According to r2SCAN+rVV10, the band of the antisymmetric deformation of CH3 bonded to C (4 modes per cell) at the reacting site after the step O-SiMe3* + AlMe2(OiPr) → O-AlMe(OiPr)* + SiMe4 (earlier: SiMe3(NMe2) binds at O-H and loses NMe2 as HNMe2) on α-cristobalite SiO2(101) with a single-silanol density of 4.9 nm⁻² (supercell cross-section 1.6 nm²) (remark: such values missed their lab check in r2SCAN+rVV10; the product may have lower forms) has an ω_harm (intensity-weighted mean) of 1482 cm-1 and a harmonic freq. (deuterated, H → D) of 1064 cm-1.
At the rev-vdW-DF2 level, phosphorus (space group Cmce, orthorhombic) (A17 type, a < c < b, [001] tensile loading with all other stress components relaxed) shows a Cauchy stress at 1% tensile strain of 0.45 GPa, a Cauchy stress at 2.5% tensile strain of 1.04 GPa, a Cauchy stress at 5% tensile strain of 2.03 GPa, a Cauchy stress at 7.5% tensile strain of 2.99 GPa, a Cauchy stress at 10% tensile strain of 3.89 GPa and a Cauchy stress at 12.5% tensile strain of 4.67 GPa.